At the G0W0@ωB97X-D3(BJ)//ωB97X-D3(BJ) level, gaseous InO(OH) (name: hydroxooxoindium) (remark: not checked against measurements) shows a binding energy of the occupied level numbered 2 from the HOMO, degenerate sets counted once of 11.3 eV, a binding energy of the occupied level numbered 3 from the HOMO, degenerate sets counted once of 12.6 eV, a binding energy of the occupied level numbered 4 from the HOMO, degenerate sets counted once of 13.6 eV, a binding energy of the occupied level numbered 5 from the HOMO, degenerate sets counted once of 17.1 eV, a binding energy of the occupied level numbered 6 from the HOMO, degenerate sets counted once of 23.7 eV and a binding energy of the occupied level numbered 7 from the HOMO, degenerate sets counted once of 25.9 eV.
At the G0W0@ωB97X-D3(BJ)//ωB97X-D3(BJ) level, gaseous ZnMe(OEt) (name: ethoxo(methyl)zinc) (remark: not checked against measurements) shows a binding energy of the occupied level numbered 2 from the HOMO, degenerate sets counted once of 9.9 eV, a binding energy of the occupied level numbered 3 from the HOMO, degenerate sets counted once of 11.0 eV, a binding energy of the occupied level numbered 4 from the HOMO, degenerate sets counted once of 13.2 eV, a binding energy of the occupied level numbered 5 from the HOMO, degenerate sets counted once of 13.2 eV, a binding energy of the occupied level numbered 6 from the HOMO, degenerate sets counted once of 13.8 eV and a binding energy of the occupied level numbered 7 from the HOMO, degenerate sets counted once of 13.9 eV.
At the G0W0@ωB97X-D3(BJ)//ωB97X-D3(BJ) level, gaseous PbS2 (name: lead disulfide) (remark: not checked against measurements) shows a binding energy of the occupied level numbered 2 from the HOMO, degenerate sets counted once of 10.7 eV, a binding energy of the occupied level numbered 3 from the HOMO, degenerate sets counted once of 11.6 eV, a binding energy of the occupied level numbered 4 from the HOMO, degenerate sets counted once of 15.7 eV, a binding energy of the occupied level numbered 5 from the HOMO, degenerate sets counted once of 21.2 eV and a binding energy of the occupied level numbered 6 from the HOMO, degenerate sets counted once of 22.0 eV.
According to G0W0@ωB97X-D3(BJ)//ωB97X-D3(BJ), gaseous GaF3(NHMe2) (name: (dimethylamine)trifluorogallium) (remark: not checked against measurements) has a binding energy of the occupied level numbered 2 from the HOMO, degenerate sets counted once of 13.7 eV, a binding energy of the occupied level numbered 3 from the HOMO, degenerate sets counted once of 14.3 eV, a binding energy of the occupied level numbered 4 from the HOMO, degenerate sets counted once of 14.8 eV, a binding energy of the occupied level numbered 5 from the HOMO, degenerate sets counted once of 14.8 eV, a binding energy of the occupied level numbered 6 from the HOMO, degenerate sets counted once of 15.1 eV and a binding energy of the occupied level numbered 7 from the HOMO, degenerate sets counted once of 15.7 eV.
According to G0W0@ωB97X-D3(BJ)//ωB97X-D3(BJ), gaseous SnO2 (name: tin dioxide) (remark: not checked against measurements) has a binding energy of the occupied level numbered 2 from the HOMO, degenerate sets counted once of 12.1 eV, a binding energy of the occupied level numbered 3 from the HOMO, degenerate sets counted once of 12.4 eV, a binding energy of the occupied level numbered 4 from the HOMO, degenerate sets counted once of 15.1 eV and a binding energy of the occupied level numbered 5 from the HOMO, degenerate sets counted once of 28.1 eV.
At the G0W0@ωB97X-D3(BJ)//ωB97X-D3(BJ) level, gaseous Ba(OH)2 (name: dihydroxobarium) (remark: not checked against measurements) shows a binding energy of the occupied level numbered 2 from the HOMO, degenerate sets counted once of 9.3 eV, a binding energy of the occupied level numbered 3 from the HOMO, degenerate sets counted once of 13.3 eV, a binding energy of the occupied level numbered 4 from the HOMO, degenerate sets counted once of 13.8 eV and a binding energy of the occupied level numbered 5 from the HOMO, degenerate sets counted once of 27.2 eV.
At the G0W0@ωB97X-D3(BJ)//ωB97X-D3(BJ) level, gaseous InCl2(OCH2CF3) (name: dichloro(2,2,2-trifluoroethoxo)indium) (remark: not checked against measurements) shows a binding energy of the occupied level numbered 2 from the HOMO, degenerate sets counted once of 11.5 eV, a binding energy of the occupied level numbered 3 from the HOMO, degenerate sets counted once of 12.0 eV, a binding energy of the occupied level numbered 4 from the HOMO, degenerate sets counted once of 12.3 eV, a binding energy of the occupied level numbered 5 from the HOMO, degenerate sets counted once of 12.4 eV, a binding energy of the occupied level numbered 6 from the HOMO, degenerate sets counted once of 13.0 eV and a binding energy of the occupied level numbered 7 from the HOMO, degenerate sets counted once of 14.4 eV.
According to G0W0@ωB97X-D3(BJ)//ωB97X-D3(BJ), gaseous ZnMe2 (name: dimethylzinc) (remark: not checked against measurements) has a binding energy of the occupied level numbered 2 from the HOMO, degenerate sets counted once of 11.4 eV, a binding energy of the occupied level numbered 3 from the HOMO, degenerate sets counted once of 13.4 eV, a binding energy of the occupied level numbered 4 from the HOMO, degenerate sets counted once of 13.7 eV, a binding energy of the occupied level numbered 5 from the HOMO, degenerate sets counted once of 16.5 eV, a binding energy of the occupied level numbered 6 from the HOMO, degenerate sets counted once of 16.7 eV and a binding energy of the occupied level numbered 7 from the HOMO, degenerate sets counted once of 21.6 eV.